Relaxed structures from a DFT study of a free-standing (110) film of 6 cation layers cut from tetragonal (P42/nmc) HfO2; indexed on a 3.6 × 3.6 × 5.2 Å cell, with 1 NH3 taken up on each face per 26 Å² cell

They can include metastable forms, forms that only their symmetry keeps from distorting, and reference structures, such as a clean host or a free molecule. Many lattices were held, and may come from another functional. Learned potentials proposed many of the starting structures, and made any amorphous part.

A film (6 H, 12 Hf, 2 N and 24 O atoms), relaxed in r2SCAN+rVV10:
44
Lattice="5.0421 0 0 0 5.1571 0 0 0 30.9" pbc="T T F"
H 1.217 3.528 6.995
H 0.126 0.097 7.429
H 2.1 2.458 7.799
O 0.804 0.556 7.927
N 1.452 3.244 7.944
O 3.426 1.103 8.044
Hf 4.849 2.052 9.064
Hf 2.334 4.967 9.148
O 3.583 3.426 9.898
O 1.27 1.302 10.328
O 3.755 0.884 10.558
O 1.189 3.881 10.593
Hf 2.546 2.507 11.582
Hf 0.126 5.127 11.747
O 3.787 3.992 12.711
O 1.377 1.047 12.923
O 3.863 1.468 12.973
O 1.352 3.583 13.034
Hf 2.666 5.071 14.134
Hf 0.079 2.502 14.21
O 3.833 3.595 15.345
O 3.878 0.972 15.428
O 1.353 4.188 15.472
O 1.317 1.565 15.552
Hf 2.601 2.66 16.691
Hf 0.147 0.092 16.766
O 3.875 1.579 17.866
O 1.346 3.695 17.929
O 3.901 4.114 17.976
O 1.268 1.171 18.189
Hf 2.649 0.034 19.152
Hf 0.027 2.656 19.318
O 3.713 1.28 20.306
O 1.236 4.281 20.343
O 3.793 3.859 20.571
O 1.064 1.737 21.001
Hf 4.857 0.196 21.752
Hf 2.329 3.111 21.837
O 0.905 4.058 22.857
N 3.975 1.92 22.955
O 3.324 4.61 22.969
H 4.624 2.706 23.099
H 2.648 5.069 23.47
H 3.741 1.637 23.905

A film (6 H, 12 Hf, 2 N and 24 O atoms), relaxed in r2SCAN+rVV10:
44
Lattice="5.0421 0 0 0 5.1571 0 0 0 31" pbc="T T F"
H 1.142 3.648 7.015
H 0.046 0.227 7.45
H 2.025 2.578 7.82
O 0.728 0.681 7.948
N 1.378 3.365 7.964
O 3.352 1.226 8.082
Hf 4.78 2.179 9.097
Hf 2.254 5.085 9.172
O 3.508 3.55 9.94
O 1.188 1.403 10.344
O 3.671 1.007 10.597
O 1.099 3.976 10.603
Hf 2.458 2.603 11.612
Hf 0.026 0.05 11.762
O 3.693 4.094 12.768
O 1.294 1.134 12.904
O 3.766 1.567 13.031
O 1.249 3.679 13.04
Hf 2.549 0.028 14.175
Hf 0.002 2.601 14.236
O 3.769 1.046 15.508
O 1.256 1.56 15.464
O 3.793 3.675 15.455
O 1.285 4.185 15.47
Hf 2.506 2.623 16.698
Hf 0.044 0.039 16.766
O 1.212 3.654 17.87
O 1.283 1.135 18.016
O 3.823 1.655 17.966
O 3.835 4.179 18.14
Hf 2.616 0.204 19.222
Hf 0.029 2.702 19.324
O 1.424 4.132 20.292
O 3.903 1.166 20.447
O 1.324 1.559 20.568
O 4.034 3.74 20.942
Hf 0.33 0.061 21.718
Hf 2.593 2.56 21.86
O 1.279 3.693 22.797
O 1.797 0.947 22.958
N 4.245 1.697 23.051
H 5.031 2.339 23.205
H 2.186 0.226 23.461
H 3.98 1.393 23.985

A film (6 H, 12 Hf, 2 N and 24 O atoms), relaxed in r2SCAN+rVV10:
44
Lattice="5.0421 0 0 0 5.1571 0 0 0 31.3" pbc="T T F"
H 3.652 4.858 6.98
H 2.047 3.618 7.598
H 4.721 0.575 7.84
O 1.47 4.361 7.802
N 3.952 5.054 7.93
O 0.961 1.815 8.443
Hf 5.028 3.462 9.052
Hf 2.321 0.627 9.261
O 3.5 2.279 9.627
O 1.305 4.22 10.393
O 3.867 4.63 10.626
O 1.569 1.47 11.099
Hf 2.792 3.059 11.551
Hf 0.28 0.174 12.001
O 4.115 1.799 12.405
O 1.375 3.755 12.96
O 3.866 4.193 13.257
O 1.128 1.027 13.731
Hf 4.934 2.611 14.211
Hf 2.4 4.876 14.617
O 3.681 1.279 15.132
O 1.326 3.343 15.564
O 3.865 3.706 15.878
O 1.458 0.674 16.302
Hf 2.813 2.117 16.87
Hf 0.262 4.509 17.22
O 3.719 0.547 17.88
O 1.542 3.163 18.136
O 4.06 3.146 18.472
O 1.136 0.481 18.923
Hf 2.764 4.484 19.463
Hf 0.167 2.013 19.829
O 3.764 0.726 20.573
O 1.332 3.528 20.663
O 3.827 3.343 21.06
O 1.084 1.114 21.66
Hf 4.78 4.83 22.232
Hf 2.32 2.592 22.291
O 0.875 3.564 23.253
N 3.913 1.371 23.378
H 4.589 2.132 23.522
O 3.299 4.046 23.512
H 2.57 4.51 23.931
H 3.64 1.103 24.32
